Calculated properties

With r²SCAN, we obtain for WSnO4 in #198 a formation energy from the elements of -2.00 eV per atom. Experimentally, WSnO4 (phase not stated) has a formation enthalpy of -1163 kJ/mol, or -2.009 eV/atom (298 K).

With r2SCAN+rVV10, we obtain for Cs2PbZn2Se3S in #8 an average electron effective mass of 0.47 mₑ.

Calculations on HfIn3N4 in Pm-3m (+1.6% biaxial strain in the (110) plane, other dimensions held) with GFN1-xTB (tight binding) yield a strain energy per atom of 6.551 meV atom⁻¹ and a half-trace of the in-plane stress tensor (compression negative) of 4.242 GPa.

With AM05, we obtain for SiC in #156 (under uniaxial strain of +3% in the [11-20] direction) a strain energy per atom of 12.68 meV atom⁻¹ and a stress along the uniaxial loading direction (positive for tension) of 12.92 GPa.

Calculations on BaCaSnBi in Pmmm with HSE yield a bulk modulus B0 of 34 GPa.

With HSE, we obtain for Cu2HgSiSeTe3 in Cm (-3.6% uniaxial strain along [100]) a calculated band gap Eg of 0.88 eV.

With r²SCAN, we obtain for Al2Se5 in #87 an atomic volume of 25.2 Å^3/atom.

Calculations on RuPdP in F-43m with SOGGA yield a lowest zone-center optical phonon frequency (negative if imaginary) of 247.6 cm-1.

With r²SCAN, we obtain for ordered CdSe0.125Te0.875 in #111 (remark: without LO-TO splitting) a highest phonon wavenumber at q = 0 (without LO–TO splitting) of 171 cm-1.

With GGA-PBEsol, we obtain for KLu2FeO6 in R-3 (remark: doubtful) a calculated band gap Eg of 0.78 eV.

With HSE, we obtain for CrWPt2 in #12 (remark: doubtful) an atomic volume of 15.0 Å^3/atom.

With GGA-PBEsol, we obtain for Sc3GaO in #194 a bulk modulus B0 of 97 GPa.

With PET-OMat-S+D3(BJ) (machine-learned potential), we obtain for In2Se2BrI in Cm (on the lattice of In2Te2BrI) (remark: without LO-TO splitting) a highest phonon wavenumber at q = 0 (without LO–TO splitting) of 230 cm-1.

With r²SCAN, we obtain for ordered Sc0.5Al0.5N in #123 ((001)-plane biaxial strain: +0.8%) a calculated band gap Eg of 1.17 eV.

Calculations on PbMg4Se5 in Imm2 (on the lattice of PbCd4Se5) with revM06 yield a calculated direct band gap of 3.861 eV.

Calculations on MoTiSiGe3 in #5 ((010)-plane biaxial strain: -1.5%) with HSE (remark: doubtful) yield a strain energy per atom of 8.015 meV atom⁻¹.

With r²SCAN, we obtain for SnB2TiO6 in #148 ((11-20) plane strained biaxially by +1.6%, remaining dimensions unchanged) a calculated band gap Eg of 2.33 eV.

With r²SCAN, we obtain for La3YS6 in #156 ((11-20)-plane biaxial strain: -1%) a lowest zone-center optical phonon frequency (negative if imaginary) of 54.36 cm-1, an ε∞ (isotropic average) of 6.304 and an orientationally averaged refractive index in the long-wavelength limit of 2.511.

Calculations on CuAu2In in #123 with GGA-PBEsol yield a θD from the mean sound velocity of 176.6 K.

With GGA-PBEsol, we obtain for PdCd2 in #140 an ab-plane electron-phonon resistivity at 300 K of 8.749 μΩ·cm, a phonon-limited electrical resistivity ρc at 300 K of 20.98 μΩ·cm, a λep of 0.303 and an electron MFP at 300 K of 14.65 nm.

With HSE, we obtain for YCu3Ge in #99 (at the lattice parameters of YPt3Ge) an electronic density of states near the Fermi level (within about 0.2 eV) of 0.491 states/eV per atom.

With r2SCAN+D3(BJ)-ATM, we obtain for ScBiSe2Cl2 in #8 an atomic volume of 28.0 Å^3/atom.

Calculations on MgHf3N4 in Pm-3m with AM05 yield an electronic density of states near the Fermi level (within about 0.2 eV) of 0.148 states/eV per atom.

Calculations on Ca3GaO in #221 with r²SCAN yield a formation energy from the elements of -1.52 eV per atom.